According to HSE06 hybrid DFT, YAgSe2 [P-3m1] has a cell volume per atom of 24.2 Å^3/atom.
According to MACE-MPA-0 (machine-learned potential), Sr2Cu3S5 [Immm] has a cell volume per atom of 20.7 Å^3/atom.
At the CHGNet 0.3.0 (machine-learned potential) level, PuOsB4 [Cmmm] (remark: not the ground state) shows a cell volume per atom of 10.3 Å^3/atom.
At the r2SCAN+rVV10 level, NiCu2Sn4 [R-3m] shows a cell volume per atom of 19.2 Å^3/atom.
At the r2SCAN0 level, Mg2Cd2SeTe3 [Amm2] shows a cell volume per atom of 32.1 Å^3/atom.
According to PET-OMat-S (machine-learned potential), ScHfIrCo [F-43m] has a cell volume per atom of 16.6 Å^3/atom.
According to r2SCAN meta-GGA, LiCuHPS4 [P1] has a cell volume per atom of 18.0 Å^3/atom.
At the MACE-MPA-0 (machine-learned potential) level, Zn3CoTe4O12 [P-1] shows a cell volume per atom of 12.7 Å^3/atom.
At the HSE06 hybrid DFT level, CaMgMo2O8 [P422] shows a cell volume per atom of 11.8 Å^3/atom.
At the PET-OMat-S (machine-learned potential) level, barium titanium selenide (BaTiSe3) [P3m1] shows a cell volume per atom of 27.8 Å^3/atom.
According to PET-OMat-S (machine-learned potential), YRuZn2 [I4/mmm] has a cell volume per atom of 17.2 Å^3/atom.
At the DFT (PBEsol) level, Ga3BNP3 [Cm] shows a cell volume per atom of 15.3 Å^3/atom.
At the r2SCAN meta-GGA level, Hf3Cr3AsP2 [P-62m] shows a cell volume per atom of 14.6 Å^3/atom.
According to PBEsol+D3, ZnPI [P21/m] has a cell volume per atom of 25.9 Å^3/atom.
At the r2SCAN meta-GGA level, TiNbSi [P-62m] shows a cell volume per atom of 15.8 Å^3/atom.
At the r2SCAN meta-GGA level, V4MoPt5 [P4/mmm] shows a cell volume per atom of 14.2 Å^3/atom.